monoclinic CoAu₂Cu (space group C2/m) (+2% isotropic strain within the (100) plane) was studied in DFT (PBEsol), where its density of states within about 0.2 eV of the Fermi level equals 1.049 states/eV per atom, its mean Fermi velocity equals 2.550 10⁵ m/s, its spin polarisation near the Fermi level equals -73.39 %, its largest spin moment on one atom equals 1.717 μB, its energy relative to the unstrained cell equals 8.848 meV/atom and its mean in-plane stress, positive in tension equals 4.702 GPa. rhombohedral ordered CdS₀.₅Te₀.₅ (space group R3̄m) was studied in DFT (LDA), where its density of states within about 0.2 eV of the Fermi level equals 0.262 states/eV per atom, its mean Fermi velocity equals 5.557 10⁵ m/s, its shear modulus (Hill average) equals 28.94 GPa, its Young's modulus (Hill average) equals 76.55 GPa, its elastic constant C11 equals 107.1 GPa and its elastic constant C12 equals 52.87 GPa. Within DFT (PBE), bcc Fe is found to have a density of states within about 0.2 eV of the Fermi level of 0.935 states/eV per atom, a mean Fermi velocity of 4.195 10⁵ m/s, a spin polarisation near the Fermi level of 45.66 % and a largest spin moment on one atom of 2.139 μB. In the lab, Fe (Im-3m) shows an ordered moment of 2.2 μB (bcc, for Fe, 0 K, neutron diffraction). orthorhombic Fe₂Co₃MnNi₂ (space group Pmmm) was studied in DFT (PBEsol) (remark: doubtful), where its density of states within about 0.2 eV of the Fermi level equals 0.915 states/eV per atom and its spin polarisation near the Fermi level equals -24.44 %. tetragonal Na₂BaNI (space group P4/mmm) was studied in DFT (r2SCAN), where its density of states within about 0.2 eV of the Fermi level equals 0.296 states/eV per atom. HfO (space group Fm-3m) was studied in DFT (LDA), where its density of states within about 0.2 eV of the Fermi level equals 0.467 states/eV per atom and its mean Fermi velocity equals 7.494 10⁵ m/s. Within DFT (r2SCAN), tetragonal TiMoN (space group I4̄m2) is found to have a density of states within about 0.2 eV of the Fermi level of 0.466 states/eV per atom. AlBNAs (space group R3m) (on the lattice of AlBNP) was studied in DFT (PBEsol), where its density of states within about 0.2 eV of the Fermi level equals 0.040 states/eV per atom. Within DFT (r2SCAN), HfTe2 (space group P-3m1) is found to have a density of states within about 0.2 eV of the Fermi level of 0.223 states/eV per atom and a mean Fermi velocity of 4.714 10⁵ m/s. Within DFT (r2SCAN), monoclinic Ta₅SbAs₃ (space group Cm) (+2% isotropic strain within the (001) plane) is found to have a density of states within about 0.2 eV of the Fermi level of 0.346 states/eV per atom. Within DFT (PBEsol), Pt6GeSi (space group P4/mmm) (at 1.5 GPa) is found to have a density of states within about 0.2 eV of the Fermi level of 0.367 states/eV per atom. Within PBE+D3(BJ), ZrTiS2Se2 (space group P-3m1) (remark: doubtful) is found to have a density of states within about 0.2 eV of the Fermi level of 0.236 states/eV per atom. Within PBE+D3(BJ), tetragonal NaHg₄As₃ (space group P4/mmm) is found to have a density of states within about 0.2 eV of the Fermi level of 0.301 states/eV per atom. Within DFT (r2SCAN), triclinic Co₂CuPtAl₄ (space group P1) (-0.8% [001] uniaxial strain) is found to have a density of states within about 0.2 eV of the Fermi level of 0.647 states/eV per atom, an energy relative to the unstrained cell of 0.530 meV/atom and a uniaxial stress, positive in tension of -1.665 GPa. hexagonal VC (space group P6̄m2) (-2% isotropic strain within the (0001) plane) was studied in DFT (PBEsol), where its density of states within about 0.2 eV of the Fermi level equals 0.946 states/eV per atom, its mean Fermi velocity equals 2.614 10⁵ m/s, its spin polarisation near the Fermi level equals -12.03 %, its largest spin moment on one atom equals 0.383 μB, its energy relative to the unstrained cell equals 13.46 meV/atom and its mean in-plane stress, positive in tension equals -12.23 GPa. Within DFT (r2SCAN), hexagonal MoNbS₄ (space group P6̄m2) is found to have a density of states within about 0.2 eV of the Fermi level of 0.416 states/eV per atom. Within DFT (r2SCAN), tetragonal CuInO₂ (space group P4mm) is found to have a density of states within about 0.2 eV of the Fermi level of 0.292 states/eV per atom and a mean Fermi velocity of 5.705 10⁵ m/s. An atomically thin sheet of TaMoSe₃Te (biaxial in-plane strain ε = +2%) was studied in WC, where its density of states within about 0.2 eV of the Fermi level equals 0.527 states/eV per atom. InPb (space group C2/m) was studied in PBE+D3, where its density of states within about 0.2 eV of the Fermi level equals 0.459 states/eV per atom and its mean Fermi velocity equals 10.74 10⁵ m/s. Within WC, orthorhombic MnCoPtNi (space group Pmmm) is found to have a density of states within about 0.2 eV of the Fermi level of 1.082 states/eV per atom, a spin polarisation near the Fermi level of 35.96 % and a largest spin moment on one atom of 2.844 μB. hexagonal CoNi₄Cu₅ (space group P6̄m2) was studied in DFT (PBE) (remark: doubtful), where its density of states within about 0.2 eV of the Fermi level equals 1.143 states/eV per atom. Within DFT (PBE), PdPtTe2 (space group P-3m1) is found to have a density of states within about 0.2 eV of the Fermi level of 0.522 states/eV per atom. fluorite-type PtAl₂ (space group Fm3̄m) was studied in WC+SOC, where its density of states within about 0.2 eV of the Fermi level equals 0.390 states/eV per atom and its mean Fermi velocity equals 9.550 10⁵ m/s. Heusler TiAlRu2 (space group Fm-3m) was studied in DFT (PBE), where its density of states within about 0.2 eV of the Fermi level equals 0.906 states/eV per atom, its mean Fermi velocity equals 3.296 10⁵ m/s, its shear modulus (Hill average) equals 93.51 GPa, its Young's modulus (Hill average) equals 244.4 GPa, its elastic constant C11 equals 333.1 GPa and its elastic constant C12 equals 149.4 GPa.